Simulation summary

| Crystal | Space group | Case | Functional | Mean atomic volume [Å^3/atom] |
|---|---|---|---|---|
| barium molybdenum tungsten oxide Ba₆MoW₃O₁₈ | R3 | - | MACE-MPA-0 (machine-learned potential) | 16 |
| La₅P₄Sb | C2/m | -0.5% (001) biaxial strain | PBEsol | 28 |